Na₃Ni₁₀O₂₀ (P-1, no. 2), element: Na, temperature: 400, vacancies: 0 by PET-OMat, by classical dynamics (remark: an upper limit) => log10 of the Na tracer diffusivity (or its upper bound) at 400 K in the defect-free crystal from universal MLIP molecular dynamics -5.83 cm²/s, base-10 logarithm of the sodium ionic conductivity (or its upper limit) in the pristine crystal at 400 K from molecular dynamics with a universal interatomic potential -1.29 S/cm